formula	space group	case	experiment	theory	remark	result
GaAlS$_3$(010) surface	C2/m	slab thickness = 5.4 Å	-	PW91	doubtful: the cells may differ in a second way, such as a distortion that only some of them made, so their differences needn't come from the stated change	ionization potential 5.86 eV
K4Na2Al2As3P	P1	neutral Na vacancy, 24-atom cell, from the pure elements	-	r²SCAN	doubtful: it includes the strain energy of another functional's geometry	formation enthalpy 1.68 eV
FeSi-type OsSi	-	-	band gap = 0.34 eV (cubic)	GGA-PBE	-	calculated smallest direct gap 0.567 eV
TaZrCN	P4/mmm	-	-	GGA-PBEsol	-	a 3.174 angstrom; cell length c 4.522 angstrom
TiMoCoAl$_5$	P4/mmm	neutral Co-on-Al antisite (next to 8 Al and 4 Mo), 32-atom simulation cell, with respect to the elemental phases	-	GGA-PBE	-	formation enthalpy 0.97 eV
Ge$_2$SSe	-	neutral Se-on-Ge antisite (next to 2 S and 1 Se) in a sheet, 32-atom host supercell	-	GGA-PBEsol	doubtful	ionization potential 4.33 eV
Ca$_2$ZrTiO$_6$	Fm$\bar{3}$m	-	-	mBJ	-	effective mass of electrons 0.75 m_e
LiAg$_3$Br$_4$(010) surface	C2/m	slab thickness = 4.1 Å	-	GGA-PBE	-	calculated VBM–CBM gap 2.67 eV
SiO$_2$(110) surface	I$\bar{4}$	slab thickness = 6.3 Å	SiO2 (phase not stated): electron affinity = 0.9 eV	GGA-PBE	-	conduction band minimum below the vacuum level 4.71 eV
scheelite-type CaWO$_4$(001) surface	-	slab thickness = 5.8 Å	-	SCAN	-	ionization potential 7.91 eV
AlB2P2As	Imm2	(010) surface, 3.4 Å film	-	PET-OMat-S+D3(BJ) (machine-learned potential)	-	surface energy σ 0.95 J m-2
Ni$_2$InSb	Pmn2$_1$	-	-	GGA-PBEsol	-	a 3.838 angstrom; lattice parameter b 6.102 angstrom; cell length c 5.484 angstrom; crystal density 9.154 g cm⁻³; average nearest-neighbor distance ⟨d$_{NN}$⟩ 2.559 angstrom; shortest interatomic distance 2.510 angstrom
LaSi$_2$NbO$_8$	I$\bar{4}$m2	-	-	SevenNet-l3i5 (machine-learned potential)	-	lowest optical-branch frequency at the BZ center (negative for an imaginary mode) 85.01 cm^-1
Hf$_2$ZrC$_2$N	P3m1	+2.4% biaxial strain in the (0001) plane	-	GGA-PBE	-	D(E) averaged from about 0.4 eV below to about 0.4 eV above E$_F$ 0.183 states/eV per atom
CuH$_2$(100) surface	P4$_2$/mnm	slab thickness = 6.3 Å	-	LDA	-	D(E) averaged from about 0.2 eV below to about 0.2 eV above E$_F$ 0.115 states/eV per atom
BiSb$_3$SeTe$_5$	Cm	two-dimensional crystal, 1-layer slab	-	PET-OMat-S+D3(BJ) (machine-learned potential)	-	energy of cleavage 0.40 J m-2
Ge$_3$Si	P3m1	As at the Si position, sublattice concentration 1/9	-	GGA-PBEsol	-	calculated E$_{LUMO}$ − E$_{HOMO}$ 0.000 eV
NaLiNb$_2$O$_6$	R3	-	-	MACE-MPA-0 (machine-learned potential)	-	volume per atom 12.0 Å^3/atom
SnGeN$_2$(010) surface	Ima2	slab thickness = 3.8 Å	-	GGA-PBEsol	-	conduction band minimum below the vacuum level 4.14 eV
MoSTe	P-3m1	sheet, 4 layers	-	PBE+D3(BJ)	-	conduction band minimum below the vacuum level 5.01 eV
HfO2	P42/nmc	(100) surface, 7.1 Å film	HfO2 (phase not stated): electron affinity = 2.7 eV	r²SCAN	-	conduction band minimum below the vacuum level 1.79 eV
α-V$_2$O$_5$	-	two-dimensional crystal, 1-layer slab	-	r2SCAN+rVV10	-	hole effective mass (harmonic mean over directions) 3.412 m_e
RuO2	P42/mnm	F substituting for O, 1 in 16	-	GGA-PBEsol	-	a 4.480 angstrom; cell length c 3.104 angstrom; average nearest-neighbor distance at the 3-coordinate dopant site 2.081 angstrom; volumetric strain based on volume per atom 0.950 %
Sb4SeSTe4	Pm, No. 6	-	-	PET-MAD-S 1.6 (machine-learned potential)	-	bulk modulus B$_0$ 20 GPa